## bare TiN(100), C atom (bonded to H and 2 C) of intact adsorbed hexafluoroacetylacetone (enol), coverage 0.86 per nm²
PBEsol ΔSCF on r2SCAN+rVV10 geometries results
remark: its lab check passed, but had no case like this; at best metastable, as a reacted form is lower
binding energy Eb of the carbon 1s level with respect to the Fermi energy after calibration to one experimental line: 284.85 eV

## pair of neutral Rb and Nb atoms in vacuum, lowest electronic state found, relative to the separated-atom limit
scalar-relativistic CCSD(T) results
remark: not checked against measurements; less sure, as one determinant describes the pair poorly
two-body interaction energy at 2.2 Å separation: 1.429 eV
two-body interaction energy at 2.4 Å separation: 0.525 eV
two-body interaction energy at 2.6 Å separation: -0.104 eV
two-body interaction energy at 2.8 Å separation: -0.545 eV

## (Sn_Ga + F) near the a-SiO2/a-InGaZnO4 interface (model 2), at a depth of 2.5 Å in amorphous InGaZnO4 from interface 1
hybrid DFT (HSE06) results
remark: one site in one model; includes a wider rearrangement of the stack; its depth differs with its charge; not checked against measurements
E_bind of F (isolated-atom reference, positive = stable against loss of the atom), EF at the amorphous InGaZnO4 VBM: 2.12 eV

## gas-phase dissociation SiPhCl2 → SiPhCl + Cl
B2GP-PLYP-D3(BJ)//ωB97X-D3(BJ) results
remark: not checked against measurements
BDE at 0 K: 3.23 eV